{"formula": "α-cristobalite SiO2(101) at 4.9 single silanols nm⁻² after addition of HCl (2.5 nm⁻²)", "case": "one impact of a neutral 25 eV Ar atom, incident along the normal, on a line that passes 1.64 Å from O 0.3 Å below the top and 1.97 Å from H at the top, slab at 0 K", "xc": "PBEsol on r2SCAN geometries", "remark": "not checked against measurements; a longer run might end differently; one trajectory, not a mean", "E(relaxed slab) + E(departed species at rest) − E(initial slab) − E(free projectile) [eV]": 1.43}
{"formula": "free h-BN monolayer in vacuum", "case": "one impact of a neutral 5 eV O atom, incident along the normal, on a line that passes 0.71 Å from B at the top and 0.73 Å from N at the top, slab at 0 K", "xc": "PBEsol on r2SCAN geometries", "remark": "not checked against measurements; one trajectory, not a mean", "irreversible energy change: relaxed slab with the O and all ejecta at rest, over the untouched slab and the free projectile [eV]": -2.13}
{"formula": "Br-Si(100)(2×1) with one Si-Br bond on each dimer atom", "case": "one impact of a neutral 25 eV Ar atom, incident along the normal, aimed at a point 0.1 Å from the middle of the widest gap between the top atoms, on a line that passes 1.90 Å from Si 1.2 Å below the top and 0.15 Å from Si 2.5 Å below the top, slab at 0 K", "xc": "DFT-r2SCAN", "remark": "not checked against measurements; the slab is thin for this impact; not converged with the k-mesh; one trajectory, not a mean", "irreversible energy change: relaxed slab with the Ar and all ejecta at rest, over the untouched slab and the free projectile [eV]": 11.31}
{"formula": "bare monoclinic HfO2(-111) slab", "case": "one impact of a neutral 5 eV H atom, incident along the normal, on a line that passes 0.80 Å from O 1.2 Å below the top and 1.59 Å from Hf 1.2 Å below the top, slab at 0 K", "xc": "RPBE on r2SCAN geometries", "remark": "not checked against measurements; one trajectory, not a mean; too near zero to tell its sign", "irreversible energy change: relaxed slab with the H and all ejecta at rest, over the untouched slab and the free projectile [eV]": 0.41}
{"formula": "bare Si0.5Ge0.5(100), with buckled dimers (p(2×2))", "case": "one impact of a neutral 35 eV Ar atom, incident along the normal, on a line that passes 0.80 Å from Ge at the top and 1.81 Å from Ge 1.5 Å below the top, slab at 0 K", "xc": "DFT-r2SCAN", "remark": "not checked against measurements; not converged with the k-mesh; one trajectory, not a mean", "E(relaxed slab) + E(departed species at rest) − E(initial slab) − E(free projectile) [eV]": 3.68}
{"formula": "Mo(110) + 0.5 ML O (3-fold hollow, 2×1)", "case": "one impact of a neutral 50 eV Ar atom, incident along the normal, on a line that passes 0.97 Å from Mo 0.1 Å below the top and 1.70 Å from Mo at the top, slab at 0 K", "xc": "r2SCAN+rVV10 on r2SCAN geometries", "remark": "not checked against measurements; a longer run might end differently; one trajectory, not a mean", "E(relaxed slab) + E(departed species at rest) − E(initial slab) − E(free projectile) [eV]": 0.29}
{"formula": "rearranged form of amorphous Si3N4 with NH2 and NH", "case": "one impact of a neutral 25 eV Cl atom, incident along the normal, on a line that passes 1.12 Å from N 4.2 Å below the top and 0.41 Å from Si 5.2 Å below the top, slab at 0 K", "xc": "RPBE on r2SCAN geometries", "remark": "not checked against measurements; one trajectory, not a mean; a learned potential made the glass", "irreversible energy change: relaxed slab with the Cl and all ejecta at rest, over the untouched slab and the free projectile [eV]": -0.97}
{"formula": "unpassivated a-Al2O3", "case": "one impact of a neutral 35 eV Ar atom, incident along the normal, on a line that passes 0.79 Å from O 0.6 Å below the top and 0.88 Å from Al 1.2 Å below the top, slab at 0 K", "xc": "DFT-r2SCAN", "remark": "not checked against measurements; one trajectory, not a mean; a learned potential made the glass", "E(relaxed slab) + E(departed species at rest) − E(initial slab) − E(free projectile) [eV]": 1.77}
{"formula": "(110) face of tungsten, initially clean, with 7.1 Cl per nm² added", "case": "one impact of a neutral 25 eV Ar atom, incident along the normal, aimed at a point 0.1 Å from the highest atom, which is Cl, on a line that passes 0.08 Å from Cl 1.9 Å above the top and 1.30 Å from W 0.1 Å below the top, slab at 0 K", "xc": "DFT-r2SCAN", "remark": "not checked against measurements; one trajectory, not a mean; too near zero to tell its sign", "E(relaxed slab) + E(departed species at rest) − E(initial slab) − E(free projectile) [eV]": 0.07}
{"formula": "clean MgO(100) surface", "case": "one impact of a neutral 50 eV Ar atom, incident along the normal, on a line that passes 0.62 Å from O at the top and 1.48 Å from Mg at the top, slab at 0 K", "xc": "DFT-r2SCAN", "remark": "not checked against measurements; one trajectory, not a mean", "E(relaxed slab) + E(departed species at rest) − E(initial slab) − E(free projectile) [eV]": 13.44}
{"formula": "GaN(0001) with three Cl for every four top Ga atoms", "case": "one impact of a neutral 25 eV Ar atom, incident along the normal, aimed at a point 0.1 Å from the highest Ga atom, on a line that passes 1.78 Å from Cl 1.8 Å above the top and 1.85 Å from Cl 1.8 Å above the top, slab at 0 K", "xc": "DFT-r2SCAN", "remark": "not checked against measurements; one trajectory, not a mean", "E(relaxed slab) + E(departed species at rest) − E(initial slab) − E(free projectile) [eV]": 3.54}
{"formula": "clean TiN(100) surface", "case": "one impact of a neutral 50 eV Ar atom, incident at 30° from the normal, on a line that passes 0.06 Å from N at the top and 1.98 Å from Ti 0.2 Å below the top, slab at 0 K", "xc": "PBEsol on r2SCAN geometries", "remark": "not checked against measurements; one trajectory, not a mean", "E(relaxed slab) + E(departed species at rest) − E(initial slab) − E(free projectile) [eV]": 4.85}